crystal; space group; system; functional; result
ScIrAu2; #123; -; r2SCAN meta-GGA; "unit-cell edge length a 3.973 Å; lattice parameter c 4.207 Å"
Fe3Ge; #221; Mn_Fe center, 1 in 24; r2SCAN meta-GGA; "unit-cell edge length a 3.665 Å; ⟨d⟩ from the doped site to its 12 NNs 2.606 Å; relative change in mean atomic volume -0.077 %"
SrAl2As2; #166; In_Al center, 1 in 14; r2SCAN meta-GGA; "unit-cell edge length a 4.060 Å; lattice parameter c 26.32 Å; ⟨d⟩ from the doped site to its 4 NNs 2.686 Å; relative change in mean atomic volume 1.018 %"
Ti3Fe2Pd; #123; -; r2SCAN meta-GGA; "unit-cell edge length a 2.893 Å; lattice parameter c 9.783 Å; density 7.336 g/cm^3; average nearest-neighbour interatomic distance 2.575 Å; minimum nearest-neighbour distance 2.530 Å"
Ru2Co7Cu7; #156; -; DFT (PBEsol); "unit-cell edge length a 2.532 Å; lattice parameter c 32.67 Å"
Cu3NiTe4; #215; -; DFT (PBEsol); unit-cell edge length a 5.634 Å
Pt5Al; Cmmm; -; r2SCAN meta-GGA; "unit-cell edge length a 3.896 Å; unit-cell parameter b 11.72 Å; lattice parameter c 3.925 Å; density 18.58 g/cm^3; average nearest-neighbour interatomic distance 2.711 Å; minimum nearest-neighbour distance 2.688 Å"
Ni4Hg3Ge; #69; -; r2SCAN meta-GGA; "unit-cell edge length a 6.094 Å; unit-cell parameter b 6.093 Å; lattice parameter c 12.59 Å; density 12.91 g/cm^3; average nearest-neighbour interatomic distance 2.621 Å; mean interatomic distance between mercury and its 12 nearest neighbouring atoms 2.819 Å"
RuRh3; #194; -; r2SCAN meta-GGA; "unit-cell edge length a 5.409 Å; lattice parameter c 4.319 Å; density 12.44 g/cm^3; average nearest-neighbour interatomic distance 2.662 Å; minimum nearest-neighbour distance 2.662 Å"
Sr3CaO4; #65; P_O center (next to 2 Ca and 4 Sr), 1 in 16; HSE06 hybrid DFT; "unit-cell edge length a 7.295 Å; unit-cell parameter b 10.26 Å; lattice parameter c 3.641 Å; ⟨d⟩ from the doped site to its 6 NNs 2.781 Å; relative change in mean atomic volume 4.490 %"
C11b Cr2Al; #139; Mo_Cr center, 25% Mo; r2SCAN meta-GGA; "unit-cell edge length a 3.005 Å; lattice parameter c 8.772 Å; ⟨d⟩ from the doped site to its 4 NNs 2.450 Å; relative change in mean atomic volume 6.920 %"
silver(I) arsenate (Ag3AsO4); #161; Au_Ag center, 1 in 12; DFT (PBEsol); "unit-cell edge length a 8.833 Å; lattice parameter c 10.30 Å; relative change in mean atomic volume 0.852 %"
Sc2IrAgAl4; #6; -; r2SCAN meta-GGA; "unit-cell edge length a 4.196 Å; unit-cell parameter b 6.807 Å; lattice parameter c 5.337 Å; density 5.897 g/cm^3; average nearest-neighbour interatomic distance 2.602 Å; mean interatomic distance between silver and its 9 nearest neighbouring atoms 2.708 Å"
Mn5FeGe3; #193; Co_Mn center (11-fold site), 1 in 20; DFT (PBEsol); "unit-cell edge length a 7.112 Å; lattice parameter c 4.949 Å; ⟨d⟩ from the doped site to its 11 NNs 2.540 Å; relative change in mean atomic volume -0.598 %"
Hf2MoPd; #123; -; r2SCAN meta-GGA; "unit-cell edge length a 3.323 Å; lattice parameter c 6.541 Å"
SrLa5In6; Immm; -; r2SCAN meta-GGA; "unit-cell edge length a 5.603 Å; unit-cell parameter b 7.943 Å; lattice parameter c 16.89 Å; density 6.497 g/cm^3; average nearest-neighbour interatomic distance 3.406 Å; minimum nearest-neighbour distance 3.391 Å"